OH-terminated α-cristobalite SiO2(101) bearing 4.9 single Si–OH groups per square nanometer, C atom (in C10H10LaO3; bonded to H, 2 C and La; C-C 1.41 to 1.42 Å, C-La 2.83 Å; one of 5 alike) of the adsorbed product of the step O-La(C5H5)2* + O3 → O-La(C5H5)(C5H5O3)* (earlier: LaCp3 binds at O-H and loses Cp as CpH), surface coverage 0.61 nm⁻² / PBEsol ΔSCF on r2SCAN+rVV10 geometries (remark: its lab check passed, but had no case like this; the product may have lower forms) / binding energy Eb of the carbon 1s level with respect to the vacuum level of the surface without adsorbates (calibrated to one measured line): 289.33 eV
reaction CH3* → CH2* + H* on Si-terminated IrSi(011) (axes b < a < c) precovered with 8.9 CH3 per nm², surface cell area 1.57 nm² / rev-vdW-DF2 (remark: not checked against measurements; the layer has a lower arrangement that the search missed) / reaction energy for separately adsorbed reactants and products: -0.55 eV
intermediate in the gas-phase ligand metathesis RhCl(PF3)2 + SiH(CH3)3 → RhH(PF3)2 + SiCl(CH3)3, spin singlet, Rh-Cl retained and Rh-H formed, other reacting bonds absent / r2SCAN-D4//ωB97X-D3(BJ) (remark: not checked against measurements) / H_rel (298 K, separated reactants as zero): -106.4 kJ mol⁻¹
MFM capacitor at V = 0 (film: Pca21 Hf0.5Zr0.5O2 (001), both electrodes: Ag (111)), 8 cation planes thick, ordered alloy, fcc Ag strained to fit the film, abrupt single-domain model, polarization counted from cubic fluorite, polarized from bottom to top, with one O moved from the film's outermost layer into the electrode at the bottom interface, one per 79 Å², neutral cell / PBEsol on r2SCAN+rVV10 geometries (remark: the same calculation in r2SCAN+rVV10 missed its lab check) / energy cost of moving the O atom from the film into the electrode: 3.08 eV
gaseous WCl5(NHtBu)⁻, doublet, anion of: (tert-butylamido)pentachlorotungsten / ωB97X-D3(BJ) / maximum Hirshfeld spin population on a single Cl atom: 0.07 / tert-butylamido ligand spin population (Hirshfeld): 0.01
elementary step SiFN(CH3)2* → N(CH3)2* + SiF* over (Ni,Si)-terminated NiSi(010) indexed with b < a < c / optB88-vdW//rev-vdW-DF2 (remark: not checked against measurements) / reaction energy for separately adsorbed reactants and products: 0.18 eV
a-InGaZnO (In:Ga:Zn = 1:3:6), Ga atom (with a share of the trapped electrons; neighbours O at 1.87, 1.99, 2.00 and 2.07 Å; nearest metal Ga at 2.47 Å; 2.6 Å from the defect) at interstitial H (charge -1; as a hydroxyl; nearest metals Zn at 2.4 Å, In at 2.6 Å, Ga at 2.6 Å, Ga at 2.6 Å and Zn at 2.7 Å) / r2SCAN (remark: such values missed their lab check; a learned potential made the glass; metals trap two of the electrons, and in HSE06 such forms are almost never as stable as charge +1) / nuclear quadrupole coupling constant C_Q of ⁷¹Ga: -19.5 MHz / asymmetry parameter η of the electric field gradient tensor: 0.71
attack by two HF(aq) on the SiN_x model cluster Si(NHSiH3)F2-NHSiH3 with rupture of the Si–N bond, with 3 extra water molecules treated explicitly, 1 mol L⁻¹ preassembled etchant, via an associative pathway / LC-ωPBE-D3(BJ)/SMD//B3LYP-D4 (remark: this method missed its lab check; the change with temperature is unreliable; ωB97M-V's Si-N barriers are far below those from measured etch rates) / log10 of the per-bond transition state theory rate in s⁻¹ at 80 °C with 1 M preformed etchant complex: 4.6
4H-silicon carbide in No. 186, N atom occupying a C lattice site next to a S atom occupying a C lattice site, 4H polytype, charge 0, spin 1/2, on the hexagonal site of C and the quasi-cubic site of C, about Cs symmetry, nucleus: S with 4 Si at 2.15 to 2.46 Å, part of the defect, 2.33 Å from the atom with the most spin / HSE06 (remark: probably depends on the cell's size; the isotropic part lacks core polarization) / sulfur-33 hyperfine interaction principal value closest to zero: 33.2 MHz / intermediate-magnitude principal value of the ³³S hyperfine tensor: 33.5 MHz / largest-magnitude principal value of the ³³S hyperfine tensor: 38.5 MHz
a-InGaZnO (In:Ga:Zn = 1:4:1), Ga atom (bonded to 5 O; 3.96 Å from the defect) at an O vacancy holding two H (charge +2; as one H on metal and a hydroxyl; the missing O was bonded to 1 In, 1 Ga and 1 Zn; nearest metals Ga at 2.0 Å, In at 2.2 Å, Zn at 2.2 Å, Ga at 3.2 Å and Ga at 3.8 Å) / HSE06 on r2SCAN geometries (remark: such values missed their lab check; a learned potential made the glass) / nuclear quadrupole coupling constant C_Q of ⁷¹Ga: -14.4 MHz
shorted capacitor of polar (Pca21) Hf0.5Zr0.5O2 (001) on Ti-ended TiN(111) and under Al(111), 8 cation planes thick, ordered alloy, rock-salt TiN and fcc Al strained to fit the film, abrupt single-domain model, polarization counted from cubic fluorite / TASK on r2SCAN+rVV10 geometries (remark: not checked against measurements; the top electrode is strained by up to 6.9%; an electrode reconstructed; such voltages were far off in lab checks, mostly with the wrong sign) / (φn^top − φn^bottom)/e at zero displacement field: 0.93 V
a single Ni adatom at a B step (with a triangular microfacet) of Ru(0001) / transition-state theory on r2SCAN+rVV10 with PBEsol's prefactor (remark: this method missed its lab check on barriers; the program warned about an electronic state; the slab's magnetism may be an artefact) / single-path rate of adatom descent at the step via the hopping mechanism at 25 °C: 390 s⁻¹ / single-path rate of adatom descent at the step via the hopping mechanism at 100 °C: 35000 s⁻¹ / single-path rate of adatom descent at the step via the hopping mechanism at 250 °C: 6.1e+06 s⁻¹ / single-path rate of adatom descent at the step via the hopping mechanism at 400 °C: 1e+08 s⁻¹